DFT results

trigonal O8 S2 Sr1 Zn1 (space group P-3m1) by MACE-MPA-0 (machine-learned potential) (remark: without LO-TO splitting) -> highest phonon wavenumber at q = 0 (without LO–TO splitting) 1119 cm⁻¹
Hf2RuAl3 (space group R-3m) by LAK -> density of states N(E) averaged over approximately E_F ± 0.2 eV 0.703 states/eV per atom
hexagonal Al1 N1 Sc3 (space group P6₃/mmc) by MS-PBEl -> computed VBM–CBM gap 0.00 eV
kesterite-type MgCu₂SnSe₄, +1.5% [110]/[001] shear strain by DFT-PBEsol -> strain energy 0.471 meV per atom, shear stress 0.434 GPa
B19 VPt, -1.6% [010] uniaxial strain by MGGAC -> density of states N(E) averaged over approximately E_F ± 0.2 eV 1.006 states/eV per atom, mean Fermi velocity ⟨v_F⟩ 3.288 10⁵ m/s
tetragonal Ni1 Si1 Zn1 (space group P4₂/mmc) by SevenNet-0 (machine-learned potential) (remark: without LO-TO splitting) -> highest phonon wavenumber at q = 0 (without LO–TO splitting) 312 cm⁻¹
trigonal Au1 Ca2 Zn6 (space group P-3m1) by DFT-PBEsol -> volume per atom 18.0 A^3/atom
cubic ordered Li₃Sb₀.₇₅As₀.₂₅ (space group Pm-3m) by PET-OMat-S+D3(BJ) (machine-learned potential) -> shear sound speed (polycrystalline) 2.998 km s⁻¹, θ_D from the mean sound velocity 395.8 K